Computed values

Calculations on RbScTe2 (No. 166) with HSE06 yield a lowest optical phonon frequency at Γ (imaginary shown as negative) of 65.12 1/cm. Calculations on TlCu2InCl6 (R-3) with PET-OMat-S (machine-learned potential) yield a lowest optical phonon frequency at Γ (imaginary shown as negative) of 28.02 1/cm. Calculations on L12 Cu3Ag (Pm-3m) with EAM (force field) yield a lowest optical phonon frequency at Γ (imaginary shown as negative) of 118.2 1/cm. With PET-OMat-S (machine-learned potential), we obtain for Ti2Mo2C3 (No. 166) a lowest optical phonon frequency at Γ (imaginary shown as negative) of 40.92 1/cm. Calculations on WNi4Ag3 (No. 139) with PBEsol yield a lowest optical phonon frequency at Γ (imaginary shown as negative) of 96.68 1/cm. Calculations on Mg2AgAu3Cd10 (No. 8) with PET-MAD-S 1.6 (machine-learned potential) yield a lowest optical phonon frequency at Γ (imaginary shown as negative) of 37.95 1/cm. With LDA, we obtain for CO2 (Pnma) (at 3 GPa) a lowest optical phonon frequency at Γ (imaginary shown as negative) of 88.21 1/cm. With PBEsol, we obtain for LaPd6Sb (No. 123) a lowest optical phonon frequency at Γ (imaginary shown as negative) of 73.78 1/cm. Calculations on KGaC2O6 (No. 148) with MACE-MPA-0+D3(BJ) (machine-learned potential) yield a lowest optical phonon frequency at Γ (imaginary shown as negative) of 109.7 1/cm. With PBEsol, we obtain for La3RhSe2 (No. 139) a lowest optical phonon frequency at Γ (imaginary shown as negative) of 53.18 1/cm. Calculations on VNi2Al (P4/mmm) with vdW-DF-cx yield a lowest optical phonon frequency at Γ (imaginary shown as negative) of 165.0 1/cm. Calculations on TiNbMo6 (No. 123) with PBEsol yield a lowest optical phonon frequency at Γ (imaginary shown as negative) of 149.5 1/cm. Calculations on Nb2SbO7F (No. 65) with SevenNet-l3i5 (machine-learned potential) yield a lowest optical phonon frequency at Γ (imaginary shown as negative) of -189.7 1/cm. Calculations on Y2HgAl (No. 123) with r2SCAN yield a lowest optical phonon frequency at Γ (imaginary shown as negative) of 81.16 1/cm. Calculations on BaAl2Hf2O8 (P-3) with PBEsol yield a lowest optical phonon frequency at Γ (imaginary shown as negative) of 53.63 1/cm, an average high-frequency dielectric constant of 2.927, a long-wavelength index of refraction (isotropic average) of 1.711 and a linear birefringence (e-ray index minus o-ray index) of 0.011. Calculations on Cu2Zn2F7 (No. 12) with SevenNet-l3i5 (machine-learned potential) yield a lowest optical phonon frequency at Γ (imaginary shown as negative) of 18.97 1/cm.